Simulation summary

Task: estimate the PBE result for BiSbO2S2 in Cmmm.
Answer: volumetric mass density 6.037 g/cc, nearest-neighbor distance averaged over all atoms 2.322 angstrom, a 7.438 angstrom, unit cell dimension b 9.115 angstrom, c 3.463 angstrom and avg. 1NN shell distance (S site) 2.513 angstrom

Q: What does PBEsol give for ordered Zr0.5Hf0.5O2 in R-3m?
A: The volumetric mass density is 8.638 g/cc, the nearest-neighbor distance averaged over all atoms is 2.176 angstrom, the a is 3.567 angstrom, the c is 17.47 angstrom and the mean Hf-site bond distance (CN = 8) is 2.177 angstrom.